| Compound | Symmetry | Case | Method | Remark | Result |
|---|---|---|---|---|---|
| β-trisilicon tetranitride | - | Au-on-Si substitution, charge 0, spin 1/2, about C1 symmetry, nucleus: N with 2 Si at 1.73 to 1.74 Å and 1 Au at 2.05 Å, 3.05 Å from the atom with the most spin | r²SCAN on HSE06 geometries | the ground state is unsure | site spin magnetisation (Voronoi-cell integration) 0.101 electrons |
| diamond cubic Si | Fd-3m | Zn on Si's site next to interstitial H, charge 0, spin 1/2, about C1 symmetry, nucleus: Si with 4 Si at 2.36 to 2.37 Å, 6.01 Å from the atom with the most spin | DD-PBE0 on HSE06 geometries | probably depends on the cell's size | site spin magnetisation (Voronoi-cell integration) 0.030 electrons |
| 4H-carborundum | - | W at an interstitial site, 4H polytype, charge +3, spin 1/2, about Cs symmetry, nucleus: Si with 4 C at 1.77 to 2.04 Å and 1 W at 2.33 Å, 2.33 Å from the atom with the most spin, mean of 2 alike | DD-PBE0 on HSE06 geometries | - | site spin magnetisation (Voronoi-cell integration) 0.033 electrons |
| α-quartz SiO2 | P3221 | interstitial F, charge 0, spin 1/2, about C1 symmetry, nucleus: F with 1 Si at 1.62 Å, part of the defect, 3.64 Å from the atom with the most spin | DFT-HSE06 | - | site spin magnetisation (Voronoi-cell integration) 0.003 electrons; site-projected net spin of p character (PAW sphere) 0.003 electrons |
| monoclinic HfO2 | P21/c | Mn on Hf's site, charge +1, spin 2, about C1 symmetry, nucleus: O with 3 Hf at 2.05 to 2.14 Å, 5.19 Å from the atom with the most spin | r²SCAN on HSE06 geometries | the ground state is unsure | site spin magnetisation (Voronoi-cell integration) 0.100 electrons |
| rutile tin(IV) oxide | - | N-on-O substitution, charge +1, spin 1, about Cs symmetry, nucleus: Sn with 6 O at 2.06 to 2.08 Å, 3.6 Å from the atom with the most spin | r²SCAN on HSE06 geometries | this charge is never the stable one | site spin magnetisation (Voronoi-cell integration) -0.002 electrons |
| InGaZnO$_4$ (indium gallium zinc oxide) | No. 10 | Si-on-Ga substitution neighboring an In vacancy, Ga and Zn ordered in rows, charge -1, spin 1/2, on the In site with 6 O at a mean 2.19 Å, about C1 symmetry, nucleus: Ga with 5 O at 1.87 to 2.15 Å, 4.79 Å from the atom with the most spin | PBEsol on HSE06 geometries | - | site spin magnetisation (Voronoi-cell integration) 0.000 electrons |
| InP (indium monophosphide) | - | P vacancy, charge +2, spin 1/2, about C3v symmetry, nucleus: In with 4 P at 2.55 to 2.59 Å, 3.98 Å from the atom with the most spin, mean of 6 alike | DFT-HSE06 | this charge is never the stable one | site spin magnetisation (Voronoi-cell integration) 0.005 electrons; PAW-sphere s spin population of the atom 0.001 electrons; site-projected net spin of p character (PAW sphere) 0.003 electrons; d-orbital spin population in the atom's PAW sphere 0.001 electrons |
| GaP (gallium monophosphide) | - | O-on-P substitution, charge 0, spin 1/2, about C3v symmetry, nucleus: P with 4 Ga at 2.35 to 2.39 Å, 4.42 Å from the atom with the most spin, mean of 6 alike | PBEsol on HSE06 geometries | - | site spin magnetisation (Voronoi-cell integration) 0.010 electrons |